Simulation summary

formula	system	functional	remark	result
a bilayer of WSSe (Se-W-S from the bottom) on MoSe2 in AbA BaB stacking	sites lettered from the bottom, anions in capitals, strained to a common lattice	optB86b-vdW	not checked against measurements	ΔV (top vacuum − bottom vacuum) -680.9 mV; rigid-layer shear mode frequency 17.5 cm^-1; out-of-plane rigid-layer mode frequency 29.2 cm^-1
5-layer WS2 with AbA BcB AbA BcB AbA stacking	stacking order: bottom → top, anions: uppercase	HSE06-D3(BJ) on r²SCAN+rVV10 geometries	not checked against measurements	ΔV (top vacuum − bottom vacuum) 0.0 mV; 2D electric polarization along the upward surface normal 0.000 pC/m
parallel bilayer of PtSe2 on GaSe in AbbA AbC stacking	site order bottom to top, uppercase = anion, coherently strained layers	rev-vdW-DF2	not checked against measurements	ΔV (top vacuum − bottom vacuum) -88.8 mV
2 QL α-In2Se3 film (AcBbA BcCaB from bottom to top, four-coordinate sides face to face)	with -1% biaxial strain applied, stacking notation starts at the bottom, capitals mark anions	HSE06-D3(BJ) on r²SCAN+rVV10 geometries	not checked against measurements; a layer's own planes slip at some shifts, so it may keep its form only by symmetry	ΔV (top vacuum − bottom vacuum) -2.4 mV
parallel bilayer of boron phosphide on WS2 in AbA Bc stacking	site order bottom to top, uppercase = anion, coherently strained layers	optB86b-vdW	not checked against measurements	ΔV (top vacuum − bottom vacuum) 175.8 mV; rigid-layer shear mode frequency 29.3 cm^-1; out-of-plane rigid-layer mode frequency 57.4 cm^-1
untwisted double-layer MoS2 with staggered AbA BcB stacking order	out-of-plane pressure of 2 GPa, stacking labeled bottom to top, anions in uppercase	HSE06-D3(BJ) on r²SCAN+rVV10 geometries	not checked against measurements	ΔV (top vacuum − bottom vacuum) -77.5 mV
bilayer of WSSe (Se-W-S from the bottom) on MoSSe (S-Mo-Se from the bottom) in AbA BaB stacking	site order bottom to top, uppercase = anion, coherently strained layers	HSE06-D3(BJ) on r²SCAN+rVV10 geometries	not checked against measurements	ΔV (top vacuum − bottom vacuum) 61.0 mV
5-layer stack of BN in Ab Bc Ab Ba Cb stacking	stacking order: bottom → top, anions: uppercase	HSE06-D3(BJ) on r²SCAN+rVV10 geometries	not checked against measurements	ΔV (top vacuum − bottom vacuum) -118.9 mV; 2D electric polarization along the upward surface normal -1.053 pC/m
antiparallel bilayer of PtSe2 on HfS2 in AbC CbA stacking	site order bottom to top, uppercase = anion, coherently strained layers	rev-vdW-DF2	not checked against measurements	ΔV (top vacuum − bottom vacuum) 155.7 mV
a bilayer of WSSe (S-W-Se from the bottom) on WSe2 midway between AbA BaB and AbA CbC stacking	sites lettered from the bottom, anions in capitals, strained to a common lattice	HSE06-D3(BJ) on r²SCAN+rVV10 geometries	not checked against measurements	ΔV (top vacuum − bottom vacuum) 696.8 mV
parallel bilayer of SnS2 on ZrS2 midway between AbC AbC and AbC BcA stacking	site order bottom to top, uppercase = anion, coherently strained layers	rev-vdW-DF2	not checked against measurements	ΔV (top vacuum − bottom vacuum) -13.3 mV
an antiparallel bilayer of Bi2Se3 on InSe midway between AbbA BaCbA and AbbA CbAcB stacking	sites lettered from the bottom, anions in capitals, strained to a common lattice	rev-vdW-DF2	not checked against measurements	ΔV (top vacuum − bottom vacuum) -1.4 mV
parallel bilayer of PtSe2 on HfSe2 in AbC CaB stacking	site order bottom to top, uppercase = anion, coherently strained layers	rev-vdW-DF2	not checked against measurements	ΔV (top vacuum − bottom vacuum) 75.1 mV
a parallel bilayer of PtS2 on GaS in AbbA BcA stacking	sites lettered from the bottom, anions in capitals, strained to a common lattice	rev-vdW-DF2	not checked against measurements	ΔV (top vacuum − bottom vacuum) -236.3 mV; rigid-layer shear mode frequency 18.6 cm^-1; out-of-plane rigid-layer mode frequency 29.3 cm^-1
bilayer of α-In2Se3-type In2S3 (fourfold side down) in AbBcA BcCaB stacking	stacking order: bottom → top, anions: uppercase	HSE06-D3(BJ) on r²SCAN+rVV10 geometries	not checked against measurements; a layer's own planes slip at some shifts, so it may keep its form only by symmetry	ΔV (top vacuum − bottom vacuum) -3370.9 mV
a bilayer of WSSe (S-W-Se from the bottom) in AbA CaC stacking	sites lettered from the bottom, anions in capitals	HSE06-D3(BJ) on r²SCAN+rVV10 geometries	not checked against measurements	ΔV (top vacuum − bottom vacuum) 1488.1 mV
an antiparallel bilayer of MoSe2 on WSe2 midway between AbA BaB and AbA CbC stacking	sites lettered from the bottom, anions in capitals, strained to a common lattice	optB86b-vdW	not checked against measurements	ΔV (top vacuum − bottom vacuum) -34.7 mV
an antiparallel bilayer of HfS2 on ZrS2 in AbC CbA stacking	sites lettered from the bottom, anions in capitals, strained to a common lattice	HSE06-D3(BJ) on r²SCAN+rVV10 geometries	not checked against measurements	ΔV (top vacuum − bottom vacuum) 22.9 mV
antiparallel bilayer of CdI2-type PbCl2 on InSe midway between AbbA BaC and AbbA CbA stacking	site order bottom to top, uppercase = anion, coherently strained layers	optB86b-vdW	not checked against measurements	ΔV (top vacuum − bottom vacuum) 61.3 mV
antiparallel bilayer of SnS2 on HfS2 in AbC CbA stacking	site order bottom to top, uppercase = anion, coherently strained layers	optB86b-vdW	not checked against measurements	ΔV (top vacuum − bottom vacuum) 66.0 mV
a parallel bilayer of WSi2N4 on MoSi2N4 in AbBcBbA CaAbAaC stacking	sites lettered from the bottom, anions in capitals, strained to a common lattice	HSE06-D3(BJ) on r²SCAN+rVV10 geometries	not checked against measurements	ΔV (top vacuum − bottom vacuum) -127.9 mV
antiparallel-stacked heterobilayer of ZrS2 atop H-phase MoTe2 with the stacking sequence AbA BaC	site order bottom to top, uppercase = anion, coherently strained layers	rev-vdW-DF2 in Quantum ESPRESSO on VASP's geometries	not checked against measurements; rough, as the gap is nearly or fully closed	ΔV (top vacuum − bottom vacuum) -418.9 mV
anti-aligned PtS2 bilayer in the AbC AcB registry	with +4% biaxial strain applied, stacking notation starts at the bottom, capitals mark anions	optB86b-vdW	not checked against measurements	ΔV (top vacuum − bottom vacuum) 98.2 mV; rigid-layer shear mode frequency 20.6 cm^-1; out-of-plane rigid-layer mode frequency 33.0 cm^-1; atom-averaged electrostatic potential of the upper layer minus that of the lower layer 90.0 mV
an antiparallel bilayer of SnSe2 on HfSe2 in AbC BaC stacking	sites lettered from the bottom, anions in capitals, strained to a common lattice	rev-vdW-DF2	not checked against measurements	ΔV (top vacuum − bottom vacuum) -82.8 mV; rigid-layer shear mode frequency 11.3 cm^-1; out-of-plane rigid-layer mode frequency 26.7 cm^-1
5-layer stack of WSe2 in AbA CaC AbA CaC AcA stacking	stacking order: bottom → top, anions: uppercase	HSE06-D3(BJ) on r²SCAN+rVV10 geometries	not checked against measurements	ΔV (top vacuum − bottom vacuum) 45.0 mV; 2D electric polarization along the upward surface normal 0.398 pC/m
WSe2 (bottom)/H-WSTe (top) bilayer with AbA CaC stacking and S-W-Te planes in ascending order	site order bottom to top, uppercase = anion, coherently strained layers	optB86b-vdW	not checked against measurements	ΔV (top vacuum − bottom vacuum) 1411.8 mV; rigid-layer shear mode frequency 14.1 cm^-1; out-of-plane rigid-layer mode frequency 25.6 cm^-1
a 4-layer stack of InSe in AbbA CaaC AccA CaaC stacking	sites lettered from the bottom, anions in capitals	HSE06-D3(BJ) on r²SCAN+rVV10 geometries	not checked against measurements	ΔV (top vacuum − bottom vacuum) -0.6 mV; 2D electric polarization along the upward surface normal -0.005 pC/m
an antiparallel bilayer of HfS2 on H-MoTe2 in AbA AcB stacking	sites lettered from the bottom, anions in capitals, strained to a common lattice	optB86b-vdW	not checked against measurements; rough, as the gap is nearly or fully closed	ΔV (top vacuum − bottom vacuum) -309.9 mV